As measured, Ta6S (C2/c) has a density of 15.21 g/cm³ (directly measured density).
Q: What does r2SCAN give for Ta₆S (space group C2/c)?
A: The density is 15.14 g/cm^3, the energy above the convex hull of competing phases is -1 meV atom⁻¹, the cohesive energy is 7.56 eV atom⁻¹ and the D(E_F) is 0.55 per eV per atom.

Task: estimate the r2SCAN result for ZnPt₃O₆ (space group Cmmm).
Answer: cell volume per atom 11.2 Å3/atom